Calculated properties

At the rev-vdW-DF2 level, a free-standing 2D crystal of SnS2 shows a mean electron mass of 0.38 electron masses. According to r2SCAN meta-GGA, tetragonal ordered Hf0.5Ti0.5O2 [I-4m2, tetragonal] (+2.4% (001) biaxial strain, out-of-plane dimension fixed) has a mean electron mass of 0.89 electron masses. At the DFT-LDA level, monoclinic ordered GaSe0.75S0.25 [Cm, monoclinic] shows a mean electron mass of 0.12 electron masses. According to DFT (PBE), monoclinic YScGaN3 [Pm, monoclinic] has a mean electron mass of 0.39 electron masses. At the r2SCAN meta-GGA level, orthorhombic Hf3GeO8 [Pmm2, orthorhombic] shows a mean electron mass of 0.48 electron masses. At the AM05 level, tetragonal ordered W0.5Mo0.5O3 [P4cc, tetragonal] (+1.5% strain along [001], no Poisson relaxation) (remark: doubtful) shows a mean electron mass of 0.22 electron masses. According to DFT (PBE), rhombohedral Ga3Al2As4P [R3m, rhombohedral] has a mean electron mass of 0.06 electron masses. According to DFT (PBEsol), ZrSi2O6 [C222] (at 1.5 GPa) has a mean electron mass of 0.60 electron masses.